At the r2SCAN level, Rb$_4$MgMoN$_4$ (I222) shows an energy of formation of -0.43 eV per atom.
According to r2SCAN+rVV10, GeOsS (P2$_1$2$_1$2$_1$) has an energy of formation of -0.31 eV per atom.
At the r2SCAN level, Fe3Te4 (I-42m) shows an energy of formation of 0.02 eV per atom.
At the r2SCAN level, CuAlHf$_2$N$_4$ (P3m1) shows an energy of formation of -1.46 eV per atom.
According to HSE06, pyroxene-type BiGaO$_3$ has an energy of formation of -1.54 eV per atom.
According to r2SCAN, HfZrCuZn$_2$Al (Cm) has an energy of formation of -0.37 eV per atom.
According to r2SCAN, Zr$_2$Ag$_2$Al (I4/mmm) has an energy of formation of -0.24 eV per atom.
At the r2SCAN+rVV10 level, RbCuBeTe$_2$ (I-4m2) shows an energy of formation of -0.56 eV per atom.